Simulation summary

r²SCAN gives the cobalt germanide Co8Ge [I4/mmm] a volume-specific absorption cross-section σ_abs/V of a small sphere in H₂O (400–700 nm) of 15 μm²/μm³ and a volume-specific absorption cross-section σ_abs/V of a small sphere in H₂O (700–1350 nm) of 3.6 μm²/μm³. r²SCAN predicts that Sc2C [P63/mmc] has a volume-specific absorption cross-section σ_abs/V of a small sphere in H₂O (400–700 nm) of 15 μm²/μm³ and a volume-specific absorption cross-section σ_abs/V of a small sphere in H₂O (700–1350 nm) of 5.9 μm²/μm³. r2SCAN+rVV10 predicts that intermetallic Ba2PdBi3 [Pmm2] has a volume-specific absorption cross-section σ_abs/V of a small sphere in H₂O (400–700 nm) of 16 μm²/μm³ and a volume-specific absorption cross-section σ_abs/V of a small sphere in H₂O (700–1350 nm) of 6.4 μm²/μm³. r²SCAN predicts that intermetallic FeNi2 [Cmcm] has a volume-specific absorption cross-section σ_abs/V of a small sphere in H₂O (400–700 nm) of 12 μm²/μm³ and a volume-specific absorption cross-section σ_abs/V of a small sphere in H₂O (700–1350 nm) of 4.8 μm²/μm³. r²SCAN predicts that intermetallic FeRhIr [P3m1] has a volume-specific absorption cross-section σ_abs/V of a small sphere in H₂O (400–700 nm) of 9.5 μm²/μm³ and a volume-specific absorption cross-section σ_abs/V of a small sphere in H₂O (700–1350 nm) of 2.2 μm²/μm³. r²SCAN gives intermetallic Ca4In3Sn [P4/mmm] a volume-specific absorption cross-section σ_abs/V of a small sphere in H₂O (400–700 nm) of 26 μm²/μm³ and a volume-specific absorption cross-section σ_abs/V of a small sphere in H₂O (700–1350 nm) of 5.1 μm²/μm³. r²SCAN gives intermetallic Sr4Au3In [Pmm2] a volume-specific absorption cross-section σ_abs/V of a small sphere in H₂O (400–700 nm) of 39 μm²/μm³ and a volume-specific absorption cross-section σ_abs/V of a small sphere in H₂O (700–1350 nm) of 7.2 μm²/μm³. r2SCAN+U predicts that Sr2NiO3Cl [P4/nmm] has a volume-specific absorption cross-section σ_abs/V of a small sphere in H₂O (400–700 nm) of 9.7 μm²/μm³ and a volume-specific absorption cross-section σ_abs/V of a small sphere in H₂O (700–1350 nm) of 13 μm²/μm³. r²SCAN predicts that the strontium nickel antimonide SrNi4Sb12 [Im-3] has a volume-specific absorption cross-section σ_abs/V of a small sphere in H₂O (400–700 nm) of 12 μm²/μm³ and a volume-specific absorption cross-section σ_abs/V of a small sphere in H₂O (700–1350 nm) of 4.5 μm²/μm³. r²SCAN predicts that intermetallic Ba2PtGa5 [Cmcm] has a volume-specific absorption cross-section σ_abs/V of a small sphere in H₂O (400–700 nm) of 16 μm²/μm³ and a volume-specific absorption cross-section σ_abs/V of a small sphere in H₂O (700–1350 nm) of 5.2 μm²/μm³. r²SCAN predicts that intermetallic VCoNiZn [F-43m] has a volume-specific absorption cross-section σ_abs/V of a small sphere in H₂O (400–700 nm) of 7.5 μm²/μm³ and a volume-specific absorption cross-section σ_abs/V of a small sphere in H₂O (700–1350 nm) of 2.4 μm²/μm³. r²SCAN predicts that intermetallic Pd2HfIn [P4/mmm] has a volume-specific absorption cross-section σ_abs/V of a small sphere in H₂O (400–700 nm) of 19 μm²/μm³ and a volume-specific absorption cross-section σ_abs/V of a small sphere in H₂O (700–1350 nm) of 5.8 μm²/μm³.